Relaxed structures from a DFT study of N2H4 adsorbed on Mo(110) precovered with 12.5 CO per nm²

They can include metastable forms and reference structures, such as a clean host or a free molecule. Learned potentials proposed many of the starting structures, and made any amorphous part.

A slab (C14H4Mo64N2O14), relaxed in rev-vdW-DF2 with the first 32 atoms held:
98
Lattice="10.9074 0 0 -3.6358 10.2836 0 0 0 22.5" pbc="T T F"
Mo 0 0 6
Mo 2.727 0 6
Mo 5.454 0 6
Mo 8.181 0 6
Mo -0.909 2.571 6
Mo 1.818 2.571 6
Mo 4.545 2.571 6
Mo 7.272 2.571 6
Mo -1.818 5.142 6
Mo 0.909 5.142 6
Mo 3.636 5.142 6
Mo 6.363 5.142 6
Mo -2.727 7.713 6
Mo 0 7.713 6
Mo 2.727 7.713 6
Mo 5.454 7.713 6
Mo 0.909 1.285 8.226
Mo 3.636 1.285 8.226
Mo 6.363 1.285 8.226
Mo 9.089 1.285 8.226
Mo 0 3.856 8.226
Mo 2.727 3.856 8.226
Mo 5.454 3.856 8.226
Mo 8.181 3.856 8.226
Mo -0.909 6.427 8.226
Mo 1.818 6.427 8.226
Mo 4.545 6.427 8.226
Mo 7.272 6.427 8.226
Mo -1.818 8.998 8.226
Mo 0.909 8.998 8.226
Mo 3.636 8.998 8.226
Mo 6.363 8.998 8.226
Mo 2.723 0.008 10.435
Mo 1.812 2.578 10.45
Mo 4.543 2.561 10.426
Mo 7.266 2.562 10.449
Mo 9.992 2.581 10.449
Mo 3.635 5.134 10.426
Mo -0.002 7.715 10.441
Mo 2.729 7.701 10.429
Mo 1.819 10.272 10.43
Mo 10.891 0.001 10.46
Mo 0.903 5.145 10.455
Mo 6.366 5.146 10.464
Mo 9.081 5.149 10.454
Mo 5.47 7.725 10.489
Mo 8.161 7.698 10.479
Mo 4.544 10.275 10.454
Mo -1.816 9.035 12.622
Mo 0.885 1.304 12.68
Mo 3.653 1.266 12.672
Mo 6.392 1.346 12.703
Mo 9.096 1.3 12.68
Mo 2.735 3.826 12.672
Mo -0.028 3.863 12.703
Mo 5.477 3.901 12.683
Mo 8.191 3.925 12.681
Mo -0.916 6.441 12.679
Mo 1.83 6.391 12.669
Mo 4.575 6.462 12.656
Mo 0.924 8.97 12.674
Mo 3.664 9.05 12.688
Mo 7.304 6.473 12.768
Mo 6.379 9.026 12.75
C 4.251 0.427 14.443
C 3.337 2.982 14.445
C 5.423 4.885 14.439
C 2.42 5.538 14.443
C 4.362 7.477 14.396
C 1.518 8.14 14.447
C -1.207 8.358 14.403
C 1.467 0.627 14.474
C 6.323 2.293 14.513
C -0.361 5.856 14.533
C 3.566 10.023 14.483
C 9.572 1.11 14.638
C 0.51 3.25 14.563
C 8.46 4.064 14.694
N 7.205 7.129 14.968
N 6.854 8.548 14.952
H 7.616 9.081 15.399
H 6.485 6.622 15.516
H 8.092 7.026 15.483
O 4.369 0.288 15.593
O 1.54 0.467 15.632
O 3.466 2.856 15.595
O 5.48 5.074 15.6
O 2.56 5.413 15.592
O 4.409 7.588 15.572
O 1.639 8 15.596
O -1.171 8.26 15.58
H 6.024 8.673 15.555
O 3.57 10.144 15.643
O 6.316 2.444 15.665
O 0.635 3.134 15.71
O -0.226 5.769 15.684
O 9.698 1.013 15.787
O 8.501 4.151 15.845

A slab (C14H4Mo64N2O14), relaxed in rev-vdW-DF2 with the first 32 atoms held:
98
Lattice="10.9074 0 0 -3.6358 10.2836 0 0 0 22.5" pbc="T T F"
Mo 0 0 6
Mo 2.727 0 6
Mo 5.454 0 6
Mo 8.181 0 6
Mo -0.909 2.571 6
Mo 1.818 2.571 6
Mo 4.545 2.571 6
Mo 7.272 2.571 6
Mo -1.818 5.142 6
Mo 0.909 5.142 6
Mo 3.636 5.142 6
Mo 6.363 5.142 6
Mo -2.727 7.713 6
Mo 0 7.713 6
Mo 2.727 7.713 6
Mo 5.454 7.713 6
Mo 0.909 1.285 8.226
Mo 3.636 1.285 8.226
Mo 6.363 1.285 8.226
Mo 9.089 1.285 8.226
Mo 0 3.856 8.226
Mo 2.727 3.856 8.226
Mo 5.454 3.856 8.226
Mo 8.181 3.856 8.226
Mo -0.909 6.427 8.226
Mo 1.818 6.427 8.226
Mo 4.545 6.427 8.226
Mo 7.272 6.427 8.226
Mo -1.818 8.998 8.226
Mo 0.909 8.998 8.226
Mo 3.636 8.998 8.226
Mo 6.363 8.998 8.226
Mo 4.549 2.568 10.448
Mo -1.807 5.14 10.429
Mo 0.92 5.136 10.446
Mo 3.641 5.138 10.447
Mo 6.367 5.149 10.422
Mo -2.722 7.72 10.446
Mo 0.004 7.705 10.445
Mo 2.729 7.707 10.443
Mo 5.454 7.717 10.443
Mo -0.903 10.28 10.449
Mo 5.463 0 10.453
Mo 8.188 0.022 10.476
Mo 10.903 0.008 10.451
Mo 1.823 2.57 10.451
Mo 7.258 2.551 10.465
Mo 9.998 2.555 10.464
Mo 8.201 3.893 12.609
Mo 0.902 1.268 12.682
Mo 3.668 1.274 12.68
Mo 6.374 1.316 12.723
Mo 9.057 1.298 12.746
Mo 0.004 3.846 12.682
Mo 2.736 3.831 12.693
Mo 5.462 3.848 12.651
Mo -0.899 6.434 12.683
Mo 1.819 6.402 12.685
Mo 4.538 6.404 12.672
Mo 7.266 6.423 12.678
Mo -1.832 8.99 12.688
Mo 0.907 8.994 12.695
Mo 3.616 8.986 12.671
Mo 6.339 8.985 12.679
C 7.344 4.449 14.341
C -0.845 4.378 14.429
C 2.669 9.263 14.422
C 5.412 9.403 14.405
C -2.703 9.547 14.444
C 0.142 1.84 14.455
C 4.692 4.084 14.502
C 1.926 4.282 14.502
C 3.745 6.726 14.515
C 0.993 6.851 14.488
C 6.465 6.938 14.471
C -1.715 6.979 14.462
C 0.038 9.457 14.468
C 3.058 1.758 14.553
N 6.758 1.689 14.936
N 8.215 1.76 14.921
H 8.504 2.654 15.344
H 6.398 2.555 15.36
O 7.236 4.455 15.521
H 6.478 0.911 15.556
H 8.572 1.021 15.553
O -0.078 1.929 15.602
O -1.023 4.45 15.584
O 1.761 4.362 15.649
O 0.841 6.942 15.636
O 6.318 7.027 15.621
O -1.874 7.075 15.61
O 2.536 9.365 15.589
O -0.139 9.509 15.618
O 5.25 9.521 15.568
O -2.888 9.632 15.592
O 2.9 1.851 15.699
O 4.572 4.097 15.662
O 3.592 6.785 15.665

A slab (C14H4Mo64N2O14), relaxed in rev-vdW-DF2 with the first 32 atoms held:
98
Lattice="10.9074 0 0 -3.6358 10.2836 0 0 0 22.5" pbc="T T F"
Mo 0 0 6
Mo 2.727 0 6
Mo 5.454 0 6
Mo 8.181 0 6
Mo -0.909 2.571 6
Mo 1.818 2.571 6
Mo 4.545 2.571 6
Mo 7.272 2.571 6
Mo -1.818 5.142 6
Mo 0.909 5.142 6
Mo 3.636 5.142 6
Mo 6.363 5.142 6
Mo -2.727 7.713 6
Mo 0 7.713 6
Mo 2.727 7.713 6
Mo 5.454 7.713 6
Mo 0.909 1.285 8.226
Mo 3.636 1.285 8.226
Mo 6.363 1.285 8.226
Mo 9.089 1.285 8.226
Mo 0 3.856 8.226
Mo 2.727 3.856 8.226
Mo 5.454 3.856 8.226
Mo 8.181 3.856 8.226
Mo -0.909 6.427 8.226
Mo 1.818 6.427 8.226
Mo 4.545 6.427 8.226
Mo 7.272 6.427 8.226
Mo -1.818 8.998 8.226
Mo 0.909 8.998 8.226
Mo 3.636 8.998 8.226
Mo 6.363 8.998 8.226
Mo 2.723 0.008 10.434
Mo 1.812 2.579 10.45
Mo 4.543 2.561 10.425
Mo 7.266 2.563 10.449
Mo 9.992 2.582 10.45
Mo 3.635 5.134 10.426
Mo -0.002 7.715 10.44
Mo 2.729 7.701 10.429
Mo 1.82 10.272 10.429
Mo 10.891 0.001 10.459
Mo 0.903 5.145 10.455
Mo 6.367 5.146 10.464
Mo 9.082 5.149 10.454
Mo 5.47 7.725 10.489
Mo 8.161 7.699 10.479
Mo 4.544 10.276 10.454
Mo -1.815 9.037 12.621
Mo 0.886 1.306 12.68
Mo 3.655 1.267 12.672
Mo 6.393 1.347 12.702
Mo 9.097 1.301 12.681
Mo 2.736 3.828 12.672
Mo -0.027 3.865 12.703
Mo 5.478 3.902 12.683
Mo 8.191 3.926 12.683
Mo -0.915 6.442 12.678
Mo 1.831 6.392 12.669
Mo 4.576 6.463 12.656
Mo 0.925 8.972 12.673
Mo 3.665 9.051 12.688
Mo 7.306 6.474 12.769
Mo 6.381 9.027 12.75
C 4.261 0.433 14.442
C 3.347 2.99 14.444
C 5.437 4.888 14.439
C 2.425 5.543 14.443
C 4.369 7.479 14.395
C 1.524 8.145 14.446
C -1.2 8.364 14.402
C 1.48 0.634 14.473
C 6.33 2.297 14.511
C -0.36 5.861 14.533
C 3.577 10.027 14.481
C 9.589 1.108 14.633
C 0.523 3.256 14.561
C 8.486 4.04 14.693
N 7.212 7.133 14.969
N 6.861 8.552 14.953
H 7.624 9.085 15.397
H 6.494 6.627 15.519
H 8.101 7.03 15.483
O 4.382 0.294 15.591
O 1.556 0.477 15.631
O 3.479 2.863 15.594
O 5.495 5.076 15.6
O 2.566 5.419 15.591
O 4.416 7.591 15.572
O 1.647 8.006 15.595
O -1.163 8.268 15.578
H 6.032 8.678 15.558
O 3.584 10.15 15.641
O 6.325 2.447 15.664
O 0.65 3.141 15.708
O -0.223 5.775 15.685
O 9.718 1.012 15.782
O 8.535 4.115 15.845

A slab (C14H4Mo64N2O14), relaxed in rev-vdW-DF2 with the first 32 atoms held:
98
Lattice="10.9074 0 0 -3.6358 10.2836 0 0 0 22.5" pbc="T T F"
Mo 0 0 6
Mo 2.727 0 6
Mo 5.454 0 6
Mo 8.181 0 6
Mo -0.909 2.571 6
Mo 1.818 2.571 6
Mo 4.545 2.571 6
Mo 7.272 2.571 6
Mo -1.818 5.142 6
Mo 0.909 5.142 6
Mo 3.636 5.142 6
Mo 6.363 5.142 6
Mo -2.727 7.713 6
Mo 0 7.713 6
Mo 2.727 7.713 6
Mo 5.454 7.713 6
Mo 0.909 1.285 8.226
Mo 3.636 1.285 8.226
Mo 6.363 1.285 8.226
Mo 9.089 1.285 8.226
Mo 0 3.856 8.226
Mo 2.727 3.856 8.226
Mo 5.454 3.856 8.226
Mo 8.181 3.856 8.226
Mo -0.909 6.427 8.226
Mo 1.818 6.427 8.226
Mo 4.545 6.427 8.226
Mo 7.272 6.427 8.226
Mo -1.818 8.998 8.226
Mo 0.909 8.998 8.226
Mo 3.636 8.998 8.226
Mo 6.363 8.998 8.226
Mo 2.721 0.01 10.429
Mo 5.458 0.006 10.446
Mo 1.808 2.579 10.446
Mo 4.536 2.571 10.445
Mo 7.266 2.574 10.448
Mo 0.904 5.145 10.447
Mo 3.63 5.142 10.443
Mo 9.085 5.144 10.448
Mo 0.005 7.719 10.422
Mo 2.731 7.714 10.443
Mo 9.995 2.576 10.451
Mo 6.36 5.15 10.453
Mo 5.471 7.726 10.476
Mo 8.166 7.693 10.465
Mo 4.554 10.281 10.451
Mo 7.256 10.278 10.464
Mo -1.792 9.029 12.609
Mo 0.896 1.285 12.682
Mo 3.638 1.295 12.683
Mo 6.359 1.268 12.688
Mo 9.074 1.273 12.683
Mo 2.702 3.846 12.685
Mo 5.45 3.85 12.694
Mo -0.028 3.855 12.694
Mo 8.159 3.885 12.679
Mo -0.919 6.432 12.652
Mo 1.798 6.411 12.672
Mo 4.542 6.402 12.671
Mo 7.297 6.449 12.724
Mo 0.907 8.99 12.678
Mo 3.632 8.969 12.679
Mo 6.385 8.972 12.746
C -0.986 8.408 14.342
C 7.169 0.618 14.443
C 1.674 0.661 14.431
C 5.124 5.587 14.416
C 4.332 8.222 14.403
C 4.415 0.697 14.461
C 9.859 0.755 14.46
C 0.659 3.242 14.504
C 3.393 3.209 14.488
C 6.168 3.167 14.466
C -0.432 5.791 14.502
C 2.374 5.766 14.512
C 1.655 8.397 14.47
C 8.809 3.488 14.559
N 7.514 6.941 14.937
N 7.097 8.339 14.923
H -3.063 8.909 15.346
H 8.449 6.888 15.364
O -0.944 8.309 15.522
O 1.799 0.516 15.586
O 7.308 0.469 15.59
O 4.558 0.577 15.61
O 10.015 0.579 15.608
O 6.275 3.015 15.615
O 3.529 3.094 15.636
O 5.266 5.497 15.583
H 6.872 6.417 15.555
O 4.497 8.105 15.567
O 1.787 8.286 15.62
H 6.282 8.43 15.553
O 0.788 3.113 15.652
O 8.947 3.376 15.706
O 2.484 5.641 15.661
O -0.374 5.683 15.662
